Calculated properties

Formula	Case	Functional	Remark	Monolayer formation energy per molecule from the uncoated substrate and the vapor (negative values favorable) [eV]	Reaction energy per unit area relative to the uncoated surface and gas-phase molecules (negative = favorable) [eV/nm²]
(111) face of bare copper	ordered monolayer of the thiol C11H22S (R-SH → RS* + ½ H2, R = undec-10-enyl), 5.21 molecules/nm², 2 per cell	rev-vdW-DF2	not checked against measurements; without the metal adatoms that real thiolates bind	-1.92	-10.0